Simulation summary

ordered In$_{0.2}$Ga$_{0.2}$Al$_{0.6}$Sb in R3m by MACE-MPA-0 (machine-learned potential) -> polycrystalline shear modulus in the Voigt-Reuss-Hill approximation 22.97 GPa, Hill Young's modulus E$_{H}$ 59.46 GPa, elastic modulus C$_{11}$ 83.85 GPa, elastic modulus C$_{12}$ 32.38 GPa, elastic modulus C$_{13}$ 27.39 GPa, elastic modulus C$_{33}$ 91.05 GPa
Sn$_{3}$Ni$_{2}$RhLa$_{3}$(10$\bar{1}$0) surface in P$\bar{6}$2m, 6.4 Å film by BEEF-vdW -> calculated bandgap energy 0.0 eV
CoAgAl2 in P-3m1 by PBEsol+SOC -> electronic DOS in a window of about ±0.2 eV centered on the Fermi energy 0.488 states/eV per atom, maximum local spin moment 0.727 μB, magnitude of the largest atomic orbital magnetic moment 0.024 μB
Ga$_{4}$Nb$_{2}$Ti in I4/mmm, Hf substituting for Ti (HfTi), 1 in 4 by GGA-PBEsol -> ΔE$_{sub}$ -0.5 eV
TlNaCs$_{2}$F$_{6}$ in Fm$\bar{3}$m, neutral Na interstitial ($\mathrm{Na_{i}}$), 40-atom cell by DD-r²SCANH (remark: doubtful) -> calculated width of the largest electronic gap close to E$_{F}$ 5.895 eV, cell spin magnetic moment 1 μB, maximum local spin moment 0.135 μB
MgCd2S3 in P3m1, Al substituting for Cd (site 4 of 4), 1 in 12 by PBEsol+D3(BJ) (remark: doubtful: it includes the strain energy of another functional's geometry) -> ΔE$_{sub}$ 0.1 eV
monoclinic zirconium molybdate in C2/c by HSE -> formation energy -2.4 eV atom⁻¹
ordered Mg$_{0.75}$Zn$_{0.25}$HfN$_{2}$ in C2 by SevenNet-0+D3(BJ) (machine-learned potential) -> bulk modulus 151 GPa
AgPdPtB in R3m, neutral Pd-on-Ag antisite defect (PdAg), 28-atom cell, from the pure elements by PET-MAD-S 1.6 (machine-learned potential) -> defect formation enthalpy ΔH$_{f}$ 0.1 eV
FeTaB in P31m, O substituting for B (OB) (6-fold site), 1 in 9 by GGA-PBEsol (remark: doubtful) -> cell spin magnetic moment 1.329 μB
ordered In$_{0.5}$Ga$_{0.5}$Se in P$\bar{6}$m2 by r²SCAN+D3(BJ) -> calculated width of the largest electronic gap close to E$_{F}$ 0.904 eV, calculated energy separation between the highest filled and lowest empty states 0.904 eV
MnCo8 in I4/mmm by r²SCAN -> electronic DOS in a window of about ±0.2 eV centered on the Fermi energy 0.574 states/eV per atom, spin polarization around the Fermi energy -53.50 %, maximum local spin moment 3.537 μB
SnIn$_{2}$Au$_{6}$ in C2/m, neutral Au monovacancy (VAu) (next to 5 Au, 4 In and 1 Sn), 27-atom cell, from the pure elements by r²SCAN (remark: doubtful: it includes the strain energy of another functional's geometry) -> defect formation enthalpy ΔH$_{f}$ 0.1 eV
MgGeAs2 in I-42d, Ni substituting for Ge, 1 in 8 by LDA (remark: doubtful: it includes the strain energy of another functional's geometry) -> ΔE$_{sub}$ 1.7 eV
Al$_{3}$NAsSb in Cm, neutral Al monovacancy (VAl) (site 1 of 6), 36-atom cell, from the pure elements by SevenNet-l3i5 (machine-learned potential) -> defect formation enthalpy ΔH$_{f}$ 1.0 eV
InPd$_{2}$Sr in P6$_{3}$/mmc, neutral Sr monovacancy (VSr), 32-atom cell, from the pure elements by SevenNet-0 (machine-learned potential) -> defect formation enthalpy ΔH$_{f}$ 2.8 eV